Simulation summary

- LiMgHgSb [F-43m]: GGA-PBEsol bulk modulus 45 GPa
- CaSb2HfO6 [R3]: MACE-MPA-0 (machine-learned potential) bulk modulus 48 GPa